Relaxed structures from a DFT study of randomly placed Ru atoms on Cu sites in CuAl2 (I4/mcm); 6.2 per 100 lattice sites, or 19% of the Cu sites

They can include metastable forms, forms that only their symmetry keeps from distorting, and reference structures, such as a clean host or a free molecule. Many lattices were held, and may come from another functional. Learned potentials proposed many of the starting structures, and made any amorphous part.

A periodic cell (140 Al, 57 Cu and 13 Ru atoms), relaxed in PBEsol with the lattice free:
210
Lattice="-12.0241 -6.0131 4.8332 -6.0157 12.0078 -4.864 -3.0455 -9.0441 -12.2073" pbc="T T T"
Ru -9.052 3.04 -15.947
Al -10.065 1.042 -14.728
Al -8.081 -1.016 -14.617
Ru -9.036 -3.016 -13.408
Cu -12.048 0.007 -13.418
Cu -9.086 2.933 -13.419
Al -8.063 -5.048 -12.263
Al -11.052 -4.005 -12.277
Al -5.065 -4.031 -12.311
Al -19.05 -2.051 -12.291
Al -4.017 -6.942 -12.247
Al -14.05 -5.054 -12.23
Al -17.123 -4.013 -12.246
Al -13.046 -2.047 -12.202
Al -10.069 -1.073 -12.183
Al -16.038 -0.995 -12.218
Al -14.061 0.892 -12.152
Al -7.052 3.888 -12.169
Al -7.081 -2.033 -12.148
Al -8.074 0.971 -12.111
Al -11.064 1.942 -12.061
Al -10.001 4.932 -12.127
Ru -18.161 -6.061 -11.093
Ru -12.013 -5.983 -11.095
Cu -9.073 -9.028 -10.999
Ru -6.062 -5.967 -11.022
Cu -15.071 -3.047 -10.989
Ru -12.044 -0.11 -10.915
Ru -6.081 -0.094 -10.901
Ru -9.071 2.96 -10.892
Cu -9.096 -3.075 -10.847
Al -17.106 -8.01 -9.886
Al -5.051 -8.007 -9.876
Al -16.11 -5.107 -9.863
Al -19.114 -4.028 -9.903
Al -10.014 -11.078 -9.802
Al -12.985 -9.972 -9.833
Al -6.994 -10.033 -9.809
Al -11.112 -8.009 -9.789
Al -8.032 -7.007 -9.789
Al -14.032 -6.924 -9.794
Al -4.036 -5.033 -9.797
Al -17.094 -2.089 -9.786
Al -20.111 -1.045 -9.827
Al -16.024 0.895 -9.809
Al -13.018 1.931 -9.764
Al -8.094 4.997 -9.803
Al -10.065 -5.109 -9.667
Al -13.018 -4.066 -9.714
Al -7.075 -4.096 -9.692
Al -5.108 -2.085 -9.702
Al -14.073 -1.037 -9.739
Al -10.051 0.927 -9.691
Al -7.023 1.982 -9.72
Al -11.102 3.916 -9.682
Al -11.106 -2.054 -9.621
Al -8.039 -1.044 -9.618
Cu -6.009 5.952 -8.721
Cu -12.06 -12.033 -8.598
Cu -9.019 -9.081 -8.586
Cu -15.093 -8.986 -8.648
Cu -18.106 -5.974 -8.581
Cu -15.091 -3.094 -8.557
Cu -18.086 -0.097 -8.613
Cu -15.04 2.899 -8.559
Cu -6.017 -6.111 -8.478
Cu -9.054 -3.046 -8.459
Ru -12.053 -6.052 -8.422
Cu -12.052 -0.036 -8.384
Cu -6.059 -0.02 -8.384
Cu -9.022 2.947 -8.394
Al -14.07 -11.034 -7.454
Al -11.067 -10.014 -7.366
Al -13.002 -8.084 -7.369
Al -7.019 -8.134 -7.357
Al -2.125 -5.074 -7.399
Al -16.021 -1.036 -7.404
Al -17.097 2.008 -7.411
Al -8.04 6.878 -7.41
Al -16.123 -6.995 -7.346
Al -10.025 -7.028 -7.311
Al -14.096 -5.149 -7.277
Al -8.1 -5.099 -7.264
Al -17.122 -4.045 -7.278
Al -5.058 -4.008 -7.338
Al -13.028 -2.108 -7.276
Al -3.96 -1.019 -7.291
Al -14.122 0.895 -7.288
Al -5.068 1.995 -7.259
Al -12.979 3.925 -7.341
Al -6.946 3.96 -7.328
Al -10.057 5.063 -7.286
Al -11.126 -4.035 -7.245
Al -7.006 -2.138 -7.189
Al -9.987 -1.008 -7.215
Al -8.079 0.924 -7.2
Al -11.092 1.994 -7.192
Cu -15.046 -9.021 -6.265
Cu -12.059 -12.014 -6.155
Cu -6.046 -6.034 -6.159
Cu -18.065 0.002 -6.238
Ru -5.988 6.025 -6.208
Cu -9.059 8.995 -6.226
Cu -9.064 -9.03 -6.132
Cu -15.033 -3.06 -6.12
Cu -15.019 3.003 -6.147
Cu -9.047 2.99 -6.056
Cu -9.068 -3.077 -6.024
Cu -3.067 -3.055 -6.018
Cu -12.064 -0.068 -6.035
Cu -6.006 -0.073 -6.042
Cu -12.058 6.013 -5.997
Cu -12.059 -6.094 -5.942
Al -17.096 -2.107 -4.996
Al -15.988 0.933 -5.035
Al -19.018 2.008 -4.987
Al -5.061 3.997 -4.999
Al -8.021 5.069 -4.998
Al -6.997 8.016 -5.024
Al -13.08 -9.997 -4.945
Al -8.071 -7.031 -4.885
Al -16.064 -5.106 -4.909
Al -14.117 -0.999 -4.858
Al -2.06 -0.968 -4.903
Al -9.985 0.936 -4.856
Al -3.958 0.945 -4.867
Al -12.978 2.032 -4.911
Al -6.931 2.042 -4.861
Al -14.097 5.032 -4.879
Al -11.078 -8.14 -4.826
Al -14.136 -7.034 -4.846
Al -10.003 -5.081 -4.79
Al -4.024 -5.115 -4.82
Al -13.047 -4.012 -4.844
Al -6.993 -4.012 -4.835
Al -11.103 -2.112 -4.817
Al -5.087 -2.075 -4.819
Al -8.082 -0.973 -4.83
Al -11.071 3.962 -4.837
Al -9.959 6.97 -4.85
Cu -15.046 2.953 -3.753
Ru -15.105 -9.056 -3.721
Ru -6.074 -6.055 -3.66
Cu -15.089 -3.038 -3.685
Cu -2.99 -3.026 -3.683
Cu -12.023 -0.021 -3.657
Cu -8.973 3.041 -3.703
Cu -3.039 3.065 -3.723
Cu -5.993 5.987 -3.71
Ru -8.949 8.991 -3.711
Cu -12.056 -6.029 -3.626
Cu -9.041 -2.996 -3.616
Cu -6 0.008 -3.646
Cu -12.053 6.014 -3.641
Al -2.054 0.962 -2.555
Al -17.114 2.022 -2.598
Al -15.979 5.073 -2.618
Al -13.053 -8.14 -2.486
Al -10 -7.006 -2.47
Al -5.102 -4.023 -2.484
Al -13.005 -2.06 -2.465
Al -0.953 -2.014 -2.541
Al -15.987 -0.939 -2.536
Al -14.051 0.956 -2.501
Al -8.031 0.953 -2.491
Al -11.075 2.048 -2.498
Al -5.075 2.048 -2.473
Al -12.958 3.976 -2.479
Al -9.98 5.088 -2.477
Al -8.001 6.992 -2.462
Al -11.008 8.091 -2.49
Al -14.119 -5.065 -2.448
Al -8.079 -5.086 -2.442
Al -11.07 -3.965 -2.425
Al -6.955 -2.045 -2.429
Al -9.961 -0.931 -2.436
Al -3.97 -0.944 -2.446
Al -6.927 4.011 -2.449
Al -3.961 5.092 -2.425
Al -14.077 6.968 -2.411
Cu -9.025 2.996 -1.381
Cu -2.967 2.978 -1.364
Cu -15.032 3.067 -1.406
Cu -12.048 -6.044 -1.281
Cu -15.027 -3.025 -1.273
Cu -9.004 -3.001 -1.22
Cu -12.003 0.03 -1.242
Cu -5.998 -0.016 -1.211
Cu -12.007 6.028 -1.221
Al -16.035 1.014 -0.16
Al -11.088 -8.082 -0.087
Al -9.963 -5.043 -0.063
Al -12.971 -3.929 -0.106
Al -2.01 -0.967 -0.074
Al -14.064 -0.926 -0.081
Al -6.99 2.041 -0.063
Al -13.034 2.106 -0.078
Al -17.067 4.04 -0.128
Al -6.962 -3.928 0.016
Al -11.046 -2.015 -0.014
Al -4.985 -2.039 -0.004
Al -8.05 -0.947 -0.014
Al -9.947 1.029 -0.035
Al -3.972 1.036 -0.025
Cu -12.026 -5.968 1.092
Cu -9.003 -2.998 1.185
Cu -11.991 0.045 1.163
Al -11.067 -3.907 2.335
Al -12.988 -1.995 2.303
Cu -12.024 -5.971 3.452

A periodic cell (140 Al, 57 Cu and 13 Ru atoms), relaxed in PBEsol with the lattice free:
210
Lattice="-3.0391 -3.0345 -12.1604 -3.0182 -15.056 2.399 -15.0307 2.9993 2.4009" pbc="T T T"
Cu -3.04 -3.014 -11.043
Cu -6.035 -6.019 -10.908
Cu -9.024 -3.023 -10.855
Al -7.042 -16.016 -9.77
Al -11.134 -2.077 -9.796
Al -14.096 -0.987 -9.815
Al -8.097 -13.054 -9.706
Al -10.037 -11.076 -9.717
Al -7.063 -10.021 -9.714
Al -11.103 -8.141 -9.686
Al -5.04 -8.094 -9.749
Al -8.114 -7.047 -9.711
Al -9.998 -5.071 -9.666
Al -3.973 -5.074 -9.733
Al -13.032 -4.015 -9.705
Al -7.017 -4.01 -9.676
Al -5.069 -2.103 -9.706
Ru -18.062 -6.07 -8.681
Cu -15.087 -9.07 -8.567
Ru -3.024 -3.042 -8.564
Ru -6.071 -12.051 -8.541
Cu -12.052 -12.049 -8.548
Cu -12.035 -6.067 -8.485
Cu -6.063 -6.085 -8.505
Cu -15.041 -3.014 -8.547
Cu -9.09 -3.01 -8.486
Cu -9.059 -15.115 -8.435
Cu -9.088 -9.048 -8.385
Al -19.042 -14.11 -7.378
Al -13.035 -14.134 -7.438
Al -16.007 -13.053 -7.424
Al -17.117 -10.056 -7.368
Al -16.049 -7.006 -7.392
Al -17.112 -4.043 -7.411
Al -5.044 -3.993 -7.356
Al -16.04 -0.999 -7.364
Al -11.102 -16.036 -7.251
Al -6.973 -14.073 -7.295
Al -10.037 -13.011 -7.288
Al -20.112 -11.084 -7.321
Al -14.13 -11.106 -7.325
Al -8.064 -11.122 -7.273
Al -11.133 -10.028 -7.253
Al -5.08 -10.029 -7.322
Al -19.042 -8.076 -7.334
Al -13.041 -8.106 -7.323
Al -14.098 -5.11 -7.319
Al -8.09 -5.099 -7.299
Al -11.11 -4.02 -7.284
Al -13.001 -2.072 -7.291
Al -6.99 -2.087 -7.294
Al -10.024 -0.973 -7.268
Al -7.019 -8.079 -7.226
Al -10.011 -7.003 -7.223
Al -3.974 -7.027 -7.247
Cu -15.055 -15.094 -6.159
Cu -18.037 -12.13 -6.153
Cu -9.049 -15.043 -6.09
Cu -12.112 -12.106 -6.122
Cu -15.075 -9.044 -6.141
Cu -12.052 -6.095 -6.079
Ru -18.051 -6.044 -6.118
Cu -6.01 -6.015 -6.082
Cu -15.069 -3.083 -6.131
Cu -9.04 -3.048 -6.103
Cu -3.014 -2.989 -6.092
Ru -12.059 -0.031 -6.094
Cu -6.041 -12.023 -6.006
Cu -9.063 -9.066 -6.037
Al -6.962 -16.045 -4.969
Al -20.136 -13.062 -4.958
Al -16.042 -11.068 -4.964
Al -19.059 -10.011 -4.971
Al -16.04 0.921 -4.973
Al -17.08 -14.132 -4.927
Al -11.11 -14.137 -4.911
Al -5.085 -14.097 -4.909
Al -14.155 -13.038 -4.884
Al -8.104 -13.012 -4.868
Al -10.022 -11.106 -4.858
Al -13.017 -10.025 -4.937
Al -17.106 -8.098 -4.901
Al -5.065 -8.107 -4.858
Al -14.075 -7.011 -4.889
Al -8.102 -6.978 -4.852
Al -16.023 -5.11 -4.885
Al -10.01 -5.069 -4.895
Al -13.024 -4.034 -4.916
Al -6.992 -3.979 -4.924
Al -11.133 -2.064 -4.898
Al -17.102 -2.045 -4.946
Al -14.064 -0.97 -4.873
Al -8.056 -0.971 -4.923
Al -3.956 -11.101 -4.816
Al -7.013 -9.983 -4.816
Al -11.115 -8.122 -4.823
Al -3.951 -5.045 -4.841
Al -5.047 -2.074 -4.841
Cu -18.08 -12.033 -3.762
Cu -8.999 -15.111 -3.709
Cu -12.064 -12.064 -3.712
Cu -6.025 -12.051 -3.663
Cu -15.03 -9.043 -3.717
Cu -12.012 -6.022 -3.662
Cu -6.054 -6.026 -3.68
Cu -15.065 -3 -3.727
Cu -9.042 -2.995 -3.744
Cu -9.047 -9.04 -3.638
Ru -18.07 -6.092 -3.598
Ru -3.022 -3 -3.64
Cu -12.03 -0.032 -3.571
Cu -3.036 -9.054 -3.524
Al -13.041 -14.15 -2.512
Al -6.999 -14.093 -2.506
Al -15.998 -13.056 -2.518
Al -10.011 -13.028 -2.548
Al -3.953 -13.038 -2.502
Al -14.109 -11.099 -2.502
Al -17.082 -10.047 -2.539
Al -11.097 -9.998 -2.483
Al -13.003 -8.107 -2.48
Al -7.005 -8.063 -2.47
Al -16.009 -6.984 -2.455
Al -14.076 -5.099 -2.515
Al -8.082 -5.017 -2.461
Al -2.089 -5.044 -2.515
Al -17.122 -4.034 -2.496
Al -5.038 -3.945 -2.472
Al -13 -2.083 -2.483
Al -0.995 -2.015 -2.476
Al -16.006 -0.954 -2.478
Al -5.06 -15.99 -2.401
Al -8.12 -11.102 -2.438
Al -5.104 -9.978 -2.411
Al -9.976 -7.001 -2.424
Al -3.972 -6.971 -2.432
Al -11.05 -3.966 -2.436
Al -7.008 -2.04 -2.393
Al -9.962 -1.011 -2.403
Al -4.007 -0.991 -2.417
Al -14.087 0.987 -2.432
Cu -18.075 -12.114 -1.398
Cu -15.05 -3.072 -1.351
Cu -9.058 -15.041 -1.34
Cu -12.043 -12.079 -1.325
Cu -6.056 -12.036 -1.32
Cu -15.081 -9.069 -1.294
Cu -12.051 -6.082 -1.254
Cu -6.017 -6.022 -1.315
Cu -9.013 -9.038 -1.215
Cu -3.029 -9.022 -1.194
Ru -9.022 -3.042 -1.2
Cu -12.001 -0.011 -1.218
Ru -6.024 0.009 -1.217
Cu -2.993 -3.058 -1.116
Al -11.044 -14.101 -0.096
Al -5.055 -14.058 -0.052
Al -14.051 -13.061 -0.078
Al -15.996 -11.146 -0.096
Al -10.001 -11.071 -0.107
Al -13.002 -9.989 -0.134
Al -14.078 -7.025 -0.06
Al -2.028 -6.926 -0.088
Al -15.979 -5.11 -0.083
Al -12.985 -3.994 -0.144
Al -14.07 -0.978 -0.097
Al -8.045 -13.021 0.013
Al -4.013 -11.072 -0.01
Al -6.969 -10.017 -0.013
Al -17.08 -8.107 -0.005
Al -11.073 -8.079 -0.012
Al -5.099 -8.013 -0.02
Al -8.048 -6.992 0.011
Al -9.982 -5.07 -0.037
Al -4.058 -5.057 0.046
Al -6.98 -4.006 0.004
Al -0.933 -3.994 -0.028
Al -11.043 -2.085 0.004
Al -5.063 -1.999 0.031
Al -8.031 -1.007 -0.009
Al -2.049 -0.983 0.034
Al -9.966 0.978 -0.014
Cu -12.043 -12.033 1.031
Cu -15.054 -3.022 0.986
Ru -18.024 -12.01 1.14
Cu -14.988 -9.056 1.144
Cu -2.995 -9.002 1.125
Ru -5.997 -12.029 1.193
Cu -9.069 -9.05 1.202
Cu -12.047 -5.995 1.161
Ru -6.053 -6.026 1.247
Cu -12.05 -0.047 1.17
Cu -9.008 -3.016 1.311
Al -16.015 -12.998 2.346
Al -17.063 -10.01 2.327
Al -14.112 -5.059 2.325
Al -12.985 -2.103 2.334
Al -6.994 -14.069 2.362
Al -10.007 -13.015 2.364
Al -14.057 -11.108 2.357
Al -8.002 -11.066 2.418
Al -11.101 -10.022 2.358
Al -12.984 -8.065 2.376
Al -15.994 -7.03 2.364
Al -10.028 -7.002 2.392
Al -11.046 -3.998 2.435
Al -14.047 0.949 2.37
Ru -12.031 -12.053 3.539
Cu -18.059 -12.074 3.619
Cu -15.07 -9.044 3.578

A periodic cell (140 Al, 57 Cu and 13 Ru atoms), relaxed in PBEsol with the lattice free:
210
Lattice="12.0018 -6.0251 -0.0039 -3.0203 -9.0692 12.1556 -3.0011 -9.0471 -12.135" pbc="T T T"
Cu -2.963 -9.066 -10.935
Al 6.972 -14.136 -9.768
Al 3.915 -13.043 -9.754
Al 2.008 -11.079 -9.696
Al -0.92 -10.037 -9.734
Cu 5.967 -12.114 -8.556
Ru -0.015 -12.082 -8.511
Cu -3.002 -9.052 -8.534
Cu 3.01 -9.065 -8.494
Cu 2.977 -15.079 -8.405
Al 8.05 -13.017 -7.357
Al 6.984 -10.026 -7.392
Al 6.975 -16.039 -7.323
Al -0.965 -14.104 -7.27
Al 5.05 -14.121 -7.297
Al 1.982 -12.988 -7.26
Al -2.027 -11.106 -7.322
Al 3.963 -11.106 -7.319
Al 0.928 -10.045 -7.277
Al -0.909 -8.032 -7.322
Cu 6.041 -12.046 -6.178
Cu -2.981 -9.033 -6.171
Cu 6.007 -18.063 -6.146
Cu 3.002 -15.029 -6.069
Cu 3.003 -9.055 -6.08
Cu -0.03 -12.017 -5.966
Cu -0.013 -6.024 -5.97
Al 2.006 -17.125 -4.892
Al 5.052 -16.073 -4.892
Al -0.963 -16.04 -4.872
Al 6.965 -14.076 -4.851
Al 3.996 -12.983 -4.903
Al 5.064 -10.024 -4.866
Al -2.039 -7.024 -4.864
Al 6.973 -20.143 -4.844
Al 8.046 -17.074 -4.82
Al 0.942 -14.08 -4.846
Al -2.076 -13.062 -4.836
Al 2.027 -11.072 -4.824
Al 7.994 -11.083 -4.829
Al -0.994 -9.983 -4.819
Al 0.968 -8.091 -4.84
Al 7.008 -8.095 -4.816
Al 3.943 -7.018 -4.846
Al -0.992 -4.01 -4.799
Ru 5.994 -18.106 -3.658
Cu 2.961 -15.067 -3.749
Ru 9.012 -9.08 -3.652
Cu -0.005 -12.078 -3.595
Ru 5.968 -12.059 -3.623
Ru -2.994 -9.019 -3.639
Cu 2.985 -9.041 -3.637
Cu 0.034 -6.027 -3.601
Cu -2.99 -15.146 -3.542
Al 3.97 -17.107 -2.481
Al 6.974 -16.048 -2.464
Al 3.941 -5.04 -2.476
Al 5.052 -20.115 -2.419
Al 2.023 -19.066 -2.359
Al -2.036 -17.177 -2.395
Al -5.086 -16.086 -2.416
Al 0.922 -16.044 -2.43
Al -0.995 -14.074 -2.378
Al 4.992 -14.085 -2.412
Al 7.986 -13.072 -2.416
Al -3.986 -13.025 -2.439
Al 2.039 -13.027 -2.392
Al -2.077 -11.054 -2.408
Al 3.967 -11.09 -2.431
Al 0.971 -10.002 -2.397
Al 6.97 -10.04 -2.393
Al -1.006 -8.078 -2.408
Al 5.021 -8.099 -2.434
Al 11.033 -8.12 -2.386
Al 8.055 -7.052 -2.414
Al 2.06 -7.002 -2.399
Al 0.982 -3.975 -2.434
Al 9.936 -11.087 -2.331
Ru 2.956 -15.093 -1.269
Cu 5.984 -6.043 -1.296
Cu 3.038 -3.012 -1.255
Cu 2.989 -21.146 -1.159
Cu -0.021 -18.133 -1.206
Cu 6.011 -18.096 -1.169
Cu -3.043 -15.086 -1.218
Cu -0.042 -12.004 -1.188
Cu 3.013 -9.038 -1.199
Cu -0.013 -6.057 -1.211
Cu 8.968 -15.085 -1.112
Cu 5.999 -12.071 -1.107
Ru 8.988 -9.035 -1.089
Al 2.053 -17.138 -0.052
Al 4.989 -16.023 -0.077
Al 2.022 -5.059 -0.068
Al 0.967 -2.04 -0.061
Al 5.04 -22.1 0.026
Al 0.914 -20.155 0.037
Al 6.929 -20.159 -0.018
Al -2.033 -19.065 -0.023
Al 3.931 -19.087 0.025
Al -3.961 -17.177 -0.022
Al 8.044 -17.142 0.05
Al -0.967 -16.068 -0.015
Al 0.936 -14.137 -0.04
Al 3.888 -13.071 -0.02
Al -2.051 -13.024 0.003
Al 2.037 -11.099 0.023
Al 5.008 -10.025 0.04
Al 0.947 -8.093 -0.018
Al -2.078 -7.007 0.044
Al 3.938 -6.977 0.029
Al 9.952 -6.994 0.025
Al 8.01 -5.086 0.049
Al 5.073 -4.008 -0.021
Al -0.961 -3.948 0.044
Al 6.935 -14.149 0.091
Al 8.039 -11.068 0.06
Al -0.951 -9.998 0.082
Al 6.944 -8.075 0.05
Cu 5.962 -18.076 1.136
Cu -3.023 -15.091 1.118
Cu 3.003 -2.989 1.095
Cu 3.006 -21.118 1.222
Cu -0.006 -18.073 1.24
Cu 2.983 -15.115 1.221
Cu 0.016 -12.111 1.237
Cu 5.95 -12.1 1.233
Cu 2.96 -9.067 1.226
Cu -0.017 -6.019 1.191
Ru 5.958 -6.036 1.22
Cu -3.017 -9.071 1.275
Cu 8.989 -9.048 1.37
Al 5.055 -20.16 2.399
Al 2.004 -19.105 2.404
Al -2.052 -17.121 2.42
Al -4.993 -16.076 2.427
Al -0.966 -14.125 2.409
Al -3.941 -13.049 2.439
Al 8.022 -13.033 2.448
Al 3.918 -11.085 2.42
Al 9.946 -11.118 2.439
Al 0.946 -10.027 2.444
Al -0.96 -8.109 2.425
Al 5.026 -8.065 2.421
Al 2.015 -7.038 2.404
Al 3.937 -5.054 2.418
Al 0.992 -3.984 2.391
Al 3.942 -17.141 2.49
Al 0.991 -16.081 2.487
Al 6.933 -16.063 2.458
Al 4.987 -14.137 2.465
Al 2.037 -13.071 2.487
Al -2.03 -11.09 2.456
Al 6.912 -10.016 2.469
Al 11.046 -8.094 2.455
Al 7.991 -6.96 2.456
Ru 6.006 -18.132 3.602
Ru -2.944 -15.096 3.632
Cu 5.969 -12.052 3.585
Cu -0.009 -6.064 3.562
Ru 2.977 -15.079 3.705
Cu -0.002 -12.039 3.655
Cu 8.972 -9.073 3.675
Cu -2.993 -9.008 3.692
Cu 2.987 -9.047 3.657
Al 7.001 -20.171 4.782
Al 8.001 -17.141 4.825
Al 5.033 -16.088 4.807
Al 2.033 -17.13 4.906
Al -0.985 -16.069 4.899
Al 0.978 -14.141 4.916
Al 6.931 -14.101 4.913
Al -2.044 -13.084 4.873
Al 3.96 -13.054 4.91
Al 2.017 -11.095 4.877
Al 8.002 -11.14 4.863
Al -0.969 -10.041 4.892
Al 5.04 -10.04 4.9
Al 0.915 -8.077 4.884
Al 6.922 -8.074 4.868
Al -2.014 -6.999 4.888
Al 3.937 -7.022 4.882
Al -0.95 -4.03 4.88
Cu 5.976 -18.155 6.048
Cu 8.957 -15.145 6.087
Cu -0.022 -12.12 6.068
Ru 5.992 -12.069 6.105
Cu 2.973 -9.073 6.072
Ru 0.005 -6.035 6.09
Cu 3.018 -15.139 6.203
Al 6.915 -16.12 7.328
Al -0.947 -14.128 7.321
Al 5.068 -14.092 7.321
Al 2.016 -13.029 7.317
Al 8.014 -13.027 7.305
Al -2.059 -11.136 7.261
Al 3.955 -11.145 7.288
Al 0.933 -10.028 7.286
Al 6.963 -10.027 7.301
Al -0.975 -8.087 7.269
Cu 2.988 -15.075 8.528
Cu 8.965 -15.089 8.493
Cu -0.013 -12.045 8.497
Cu 3.001 -9.052 8.489
Cu 5.969 -12.067 8.625
Al 2.055 -11.114 9.684
Al -0.991 -10.015 9.679
Al 6.923 -14.14 9.765
Al 3.946 -13.05 9.769
Cu -3.014 -9.068 10.924
